First-principles data

Calculations on the cesium potassium telluride CsKTe5 (space group Cm, No. 8) with r2SCAN+rVV10 yield an electron mass (at 25° from [101]) of 0.084 m_e, an electron mass (at 16° from [10−1]) of 2.4 m_e and an electron mass (along b) of 3.1 m_e.

Calculations on matlockite-type CaHCl with DFT-r2SCAN yield an electron mass (in the ab plane) of 0.56 m_e and an electron mass (along c) of 1.2 m_e.

Calculations on Na2Y2HfS6 (space group C2/m) with DFT-r2SCAN yield an electron mass (along b) of 0.52 m_e, an electron mass (at 9° from the normal to the bc plane) of 0.65 m_e and an electron mass (at 9° from c) of 1.1 m_e.

Calculations on MgInVCl6 (space group C2) with r2SCAN+U+rVV10 yield an electron mass (at 6° from [101]) of 1.1 m_e, an electron mass (at 10° from [10−1]) of 5.9 m_e and an electron mass (along b) of 7.8 m_e.

With r2SCAN+rVV10, we obtain for GdSeI (space group Pmmn, No. 59) an electron mass (along b) of 3.7 m_e, an electron mass (along a) of 4.1 m_e and an electron mass (along c) of 32 m_e.

With r2SCAN+U, we obtain for Nd2NiMnO6 (space group P21/c) an electron mass (normal to the ab plane) of 1.4 m_e, an electron mass (along b) of 1.6 m_e and an electron mass (along a) of 2.1 m_e.

Calculations on aragonite-type AmBO3 with DFT-r2SCAN yield an electron mass (along c) of 3.9 m_e and an electron mass (along b) of 6.5 m_e.

With r2SCAN+rVV10, we obtain for TlPuSn2Cl8 (space group P-1) an electron mass (along [1−10]) of 4.9 m_e and an electron mass (at 8° from [110]) of 45 m_e.

With r2SCAN+rVV10, we obtain for Cs2CuCdCl6 (space group I4/mmm) an electron mass (in the ab plane) of 2.6 m_e.

With r2SCAN+rVV10, we obtain for the cesium bismuth oxide Cs4Bi2O5 (space group Cm, No. 8) an electron mass (at 7° from [101]) of 0.79 m_e, an electron mass (at 20° from [10−1]) of 1.3 m_e and an electron mass (along b) of 5.2 m_e.

Calculations on the barium iron molybdenum oxide Ba3Fe2MoO9 (space group P-3m1, No. 164) with r2SCAN+U yield an electron mass (in the ab plane) of 1.7 m_e and an electron mass (along c) of 3.7 m_e.

Calculations on the silver copper fluoride AgCuF3 (space group P-1, No. 2) with DFT-r2SCAN yield an electron mass (at 42° from the normal to the bc plane) of 3.5 m_e, an electron mass (at 42° from b) of 13 m_e and an electron mass (along c) of 16 m_e.

Calculations on kolbeckite (ScPO4·2H2O) with DFT-r2SCAN yield an electron mass (at 2° from a) of 4.5 m_e, an electron mass (along b) of 16 m_e and an electron mass (at 2° from the normal to the ab plane) of 19 m_e.

With r2SCAN+rVV10, we obtain for the strontium calcium iodide SrCaI4 (space group P2/m, No. 10) an electron mass (at 7° from c) of 0.55 m_e, an electron mass (along b) of 0.62 m_e and an electron mass (at 7° from the normal to the bc plane) of 0.93 m_e.

With DFT-r2SCAN, we obtain for TlSO5H (space group P1, No. 1) an electron mass (at 11° from [011]) of 0.46 m_e, an electron mass (at 22° from [1−11]) of 0.47 m_e and an electron mass (at 11° from [110]) of 0.72 m_e.

Calculations on the sodium barium chromium chloride NaBaCrCl6 (space group P312, No. 149) with r2SCAN+U+rVV10 yield an electron mass (in the ab plane) of 16 m_e and an electron mass (along c) of 8.2 m_e.

With DFT-r2SCAN, we obtain for In2NpCl3F3 (space group Amm2) an electron mass (along a) of 50 m_e.

Calculations on the sodium terbium yttrium telluride Na4TbY3Te8 (space group R-3m, No. 166) with r2SCAN+rVV10 yield an electron mass (in the ab plane) of 0.41 m_e and an electron mass (along c) of 0.64 m_e.

With DFT-r2SCAN, we obtain for SiO2 (space group R-3, No. 148) an electron mass (in the ab plane) of 0.61 m_e and an electron mass (along c) of 0.62 m_e. In the lab, SiO2 (amorphous) shows an electron mass of 0.5 m_e (film, tunnelling effective mass, thermally grown thin oxide, Fowler-Nordheim tunnelling).

With DFT-r2SCAN, we obtain for AgInSe2O8 (space group R-3, No. 148) an electron mass (in the ab plane) of 0.37 m_e and an electron mass (along c) of 0.42 m_e.

With DFT-r2SCAN, we obtain for the strontium scandium rhodium oxide Sr2ScRhO5 (space group Cmc21, No. 36) an electron mass (along a) of 0.92 m_e, an electron mass (along c) of 1.8 m_e and an electron mass (along b) of 36 m_e.

With DFT-r2SCAN, we obtain for RbP3O8 (space group P-3, No. 147) an electron mass (in the ab plane) of 0.64 m_e and an electron mass (along c) of 0.58 m_e.

Calculations on the potassium lithium titanium phosphide K2LiTiP2 (space group Ibam, No. 72) with DFT-r2SCAN yield an electron mass (along c) of 0.50 m_e and an electron mass (along b) of 46 m_e.

Calculations on C6H11NO3 (space group P21, No. 4) with r2SCAN+rVV10 yield an electron mass (along b) of 4.6 m_e, an electron mass (at 8° from a) of 8.1 m_e and an electron mass (at 8° from the normal to the ab plane) of 48 m_e.

Calculations on the rubidium zinc indium oxide RbZnInO3 (space group P21/m, No. 11) with DFT-r2SCAN yield an electron mass (along b) of 0.31 m_e, an electron mass (at 18° from the normal to the ab plane) of 0.36 m_e and an electron mass (at 18° from a) of 0.45 m_e.

Calculations on La3WO9B (space group P63, No. 173) with DFT-r2SCAN yield an electron mass (in the ab plane) of 8.0 m_e and an electron mass (along c) of 3.0 m_e.

Calculations on the rubidium silver bromide RbAgBr6 (space group P-1, No. 2) with r2SCAN+rVV10 yield an electron mass (at 18° from [11−1]) of 0.13 m_e and an electron mass (at 17° from [011]) of 3.5 m_e.

With r2SCAN+U, we obtain for Ra3TiTa2O9 (space group P-1) an electron mass (at 8° from [111]) of 0.59 m_e, an electron mass (at 17° from b) of 0.61 m_e and an electron mass (at 22° from [11−1]) of 1.1 m_e.

With r2SCAN+rVV10, we obtain for C6H5N3O2 (space group P212121, No. 19) an electron mass (along c) of 4.1 m_e, an electron mass (along a) of 8.1 m_e and an electron mass (along b) of 16 m_e.

With DFT-r2SCAN, we obtain for the cesium rubidium bismuth fluoride CsRbBiF6 (space group P-31c, No. 163) an electron mass (in the ab plane) of 2.7 m_e and an electron mass (along c) of 3.0 m_e.

Calculations on LuLa2SbO7 (space group Imma, No. 74) with DFT-r2SCAN yield an electron mass (along c) of 0.48 m_e, an electron mass (along b) of 0.52 m_e and an electron mass (along a) of 0.58 m_e.

Calculations on AgMnVO4 (space group Pnma) with r2SCAN+U yield an electron mass (along b) of 1.0 m_e, an electron mass (along a) of 1.2 m_e and an electron mass (along c) of 2.5 m_e.